Simulation summary

Formula	Case	Method	Remark	Mean energy of the third-lowest majority-spin Ce f level in the conduction band (above the valence band edge) [eV]	Bottom of the third-lowest majority-spin Ce f level in the conduction band (above the valence band edge) [eV]	Top of the third-lowest majority-spin Ce f level in the conduction band (above the valence band edge) [eV]	Filling of the third-lowest majority-spin Ce f level in the conduction band [%]	Share on Ce of the third-lowest majority-spin Ce f level in the conduction band [%]
Ce-substituted α-Ga2O3 (R-3c, 1.56% Ce on the Ga site, 6.5×10²⁰ cm⁻³)	periodic charge-neutral doping, pristine r2SCAN lattice constants, SOC not included	DFT-r2SCAN	not checked against measurements; dopant states pin the Fermi level, so the carrier count is an estimate	5.67	5.61	5.70	0.0	90